DFT results

compound & space group & system & theory & remark & result \\
\hline
PbZrSn$_2$O$_6$ & P4mm & - & LDA & - & effective mass of electrons 0.40 m_e \\
CuNiLaSi$_2$ & P4/nmm & (001)-plane biaxial strain: +1.5% & LDA & - & average DOS within approximately ±0.2 eV of the Fermi level 0.420 states/eV per atom \\
Pt$_3$ZrGe$_2$Si$_2$ & Pm & - & mBEEF & doubtful: it includes the strain energy of another functional's geometry & enthalpy of formation -0.52 eV per atom \\
magnesium thioindate (MgIn$_2$S$_4$) & R$\bar{3}$m & - & HSE06+D3 & - & theoretical energy band gap 2.15 eV \\